DFT results

At the r²SCAN level, rhombohedral Fe$_6$CoGe (R3m, No. 160) (remark: the crystal is unstable) shows an exothermicity of reaction with solid S of 1.18 eV per S atom. According to r²SCAN, hexagonal ScCuSi (P$\bar{6}$2m, No. 189) has an exothermicity of reaction with solid S of 3.08 eV per S atom and a relative mass increase Δm/m$_0$ for the first S uptake step of 7.0 %.